{"compound": "Y2Mn2O7", "space_group": "Fd-3m", "system": "(211) surface", "method": "r2SCAN+rVV10", "surface energy per unit area [J m-2]": 2.12}
{"compound": "hexagonal hafnium aluminum boride Hf2AlB", "space_group": "P63/mmc", "method": "r2SCAN meta-GGA", "crystallographic density Dx [g/cm³]": 9.16, "formation energy with respect to competing phases [meV/atom]": 256, "cohesion energy [eV atom⁻¹]": 6.03, "DOS at EF [per eV per atom]": 0.58}